Pt₃Ni₄Ge₄ (P3m1) was studied in BEEF-vdW, where its DOS within ~0.4 eV of E_F equals 0.465 states/eV per atom.
Within optB86b-vdW, a (101̄0)-oriented Ba₂RhNi₂ surface (R3̄m) (3.7 Å thick film) is found to have a theoretical bandgap of 0.0 eV.
Within DFT-PBEsol, a (112̄0)-oriented Sr₂PdAl surface (R3m) (8.7 Å thick film) is found to have a surface energy σ of 0.7 J m-2.
A (001) film of CoNi2 (about 10 Å thick, with Si for the outermost Ni) was studied in hybrid DFT (HSE06) (remark: doubtful), where its workfunction equals 4.2 eV.